DFT results

At the PBEsol level, trigonal ZrSiC2 (P3m1) (biaxial ε∥ = -3%, (0001) plane) shows an elastic constant C33 of 299.5 GPa, an elastic constant C44 of 4.01 GPa, an energy relative to the unstrained cell of 17.58 meV/atom, a mean in-plane stress, positive in tension of -7.467 GPa and a Poisson's ratio (Hill average) of 0.415. At the PBEsol level, NaSnN (P63mc) shows an elastic constant C33 of 89.08 GPa, an elastic constant C44 of 15.39 GPa, a Poisson's ratio (Hill average) of 0.253, a longitudinal speed of sound in a polycrystal of 4.561 km/s, a transverse speed of sound in a polycrystal of 2.623 km/s and an elastic Debye temperature of 335.2 K.